Calculated properties

## ordered CdS0.5Se0.5 in Pmn2_1, (100)-oriented surface, 6.3 Å thick layer
r²SCAN results
electron affinity: 3.98 eV

## ordered W0.75Mo0.25S1.75Te0.25 in Cm, two-dimensional crystal, 1-layer
PBE0@PBE results
remark: doubtful
electron affinity: 2.98 eV

## ordered LiAgCl1.5Br0.5 in R3m, (11-20)-oriented surface, 5.7 Å thick layer
PBEsol results
electron affinity: 3.07 eV

## Al2 H2 O3 S1, neutral v_O (site 3 of 3) in a sheet, periodic cell with 32 atoms
HSE06@PBE results
remark: doubtful
electron affinity: 0.81 eV

## B1 N1, neutral v_B in a sheet, biaxial strain ε∥ = +1.6%, cell size 32 atoms
PBEsol results
electron affinity: 5.87 eV

## ordered Sc0.25In0.25Al0.5N in P3m1, (11-20)-oriented surface, 6.6 Å thick layer
r²SCAN results
electron affinity: 3.12 eV

## sphalerite-type CdSe, (110)-oriented surface, 10.8 Å thick layer
PBEsol results
electron affinity: 4.46 eV
measured: CdSe (wurtzite, P63mc): electron affinity = 4.95 eV (300 K)

## NaCl-type LiBr, (001)-oriented surface, 8.3 Å thick layer
HSE06@PBE results
electron affinity: 1.46 eV

## GeAsSe in Pnna, sheet, 1 layer
LDA results
electron affinity: 4.06 eV

## ordered Mg0.5Zn0.5O in P3m1, (11-20)-oriented surface, 9.8 Å thick layer
HSE06@PBE results
electron affinity: 3.37 eV

## beta-TaNO in P2_1/c, (001)-oriented surface, 5.1 Å thick layer
PBE results
electron affinity: 4.59 eV

## F3 H1 Tl4, two-dimensional crystal
revPBE results
remark: doubtful
electron affinity: 2.18 eV

## ordered Ga0.5Al0.5N in P4/mmm, (110)-oriented surface, 6.2 Å thick layer
LDA results
electron affinity: 4.33 eV

## ordered W0.5Mo0.5S1.5Se0.5 in Pm, two-dimensional crystal, 1-layer
LAK results
remark: doubtful
electron affinity: 4.22 eV

## Mo1 Se1 Te1 in Pmma, two-dimensional crystal, 2 layers thick
HSE06@PBE results
electron affinity: 3.63 eV

## alpha-PbO2-type GeO2 in Pbcn, (100)-oriented surface, 6.5 Å thick layer
PBE results
electron affinity: 6.28 eV

## B1 AlN, (001)-oriented surface, 10.1 Å thick layer
PBE+D4 results
electron affinity: 1.32 eV
measured: AlN (P63mc): electron affinity = 1.9 eV

## ordered Ga0.5Al0.5P, (11-20) thin film, t_film ≈ 8 Å, surface ∥ parent {110}_cubic, outermost P → Sb
PBEsol results
electron affinity: 4.17 eV

## Mo2 S6 W1 in Cm, two-dimensional crystal, 3 layers thick
r2SCAN+D3(BJ) results
remark: doubtful
electron affinity: 4.36 eV

## SrCdSnH2 in P3m1, (11-20) surface, 7.1 Å film
LDA results
electron affinity: 3.95 eV

## ordered Mo0.25W0.75SSe, two-dimensional crystal
HSE06@PBE results
remark: doubtful
electron affinity: 3.76 eV

## Br1 Rb1, (001) thin film, t ≈ 10 Å, outermost Rb atoms replaced with Cs
PBEsol results
electron affinity: 1.18 eV

## Si-I, (111)-oriented surface, hydrogen-terminated film, 6.3 Å thick
LDA results
electron affinity: 3.70 eV

## ordered Mg0.8Cd0.2S in R3m, (11-20)-oriented surface, 6.1 Å thick layer
PBE results
electron affinity: 3.37 eV

## beta-Si3N4 in P6_3/m, (0001)-oriented surface, 7.3 Å thick layer
PBE results
electron affinity: 3.93 eV
measured: Si3N4 (amorphous): electron affinity = 2.1 eV

## ordered GaSe0.5S0.5 in P-3m1, two-dimensional crystal, 2 layers thick
LDA results
electron affinity: 4.20 eV

## Cr1 Cs1 Li1 O4 in F-43m, (110)-oriented surface, 14.5 Å thick layer
PBE results
remark: doubtful
electron affinity: 4.08 eV

## ordered AlAs0.5Sb0.5 in R3m, (11-20)-oriented surface, 4.2 Å thick layer
SCAN results
electron affinity: 3.70 eV

## ordered GaAs0.5Sb0.5, (11-20) thin film, approximately 8 Å thick, {110} in cubic notation
r²SCAN results
electron affinity: 3.89 eV

## zincblende HgTe, (110)-oriented surface, 11.5 Å thick layer
HSEsol results
electron affinity: 4.35 eV
measured: HgTe (F-43m): electron affinity = 5.5 eV

## Ga2PAs in P3m1, (11-20) surface, 7.8 Å film
HSE06@PBE results
electron affinity: 3.55 eV

## Bi2Sb2SeS3Te2, sheet
WC results
electron affinity: 4.89 eV